{"formula": "NbMnGe", "sg": "P-62m", "xc": "DFT-r2SCAN", "unsigned quadrupole coupling constant (QCC) of Mn [MHz]": 9.63, "highest ν_NQR(Mn) [MHz]": 2.65}